Ag in C2/m, Pt substituting for Ag, 6.25% Pt
functional: GGA-PBE
a: 4.130 Å
b: 4.130 Å
lattice parameter c: 2.920 Å
average distance from the dopant site to its 12 nearest neighbors: 2.903 Å
volumetric strain based on volume per atom: -1.226 %

trigonal AsCaPZn2 in No. 156
functional: GGA-PBE
a: 4.118 Å
lattice parameter c: 6.939 Å
density: 4.510 g/cc
mean nearest-neighbour (NN) spacing: 2.589 Å
mean bond length at the P site for 4-fold coordination: 2.487 Å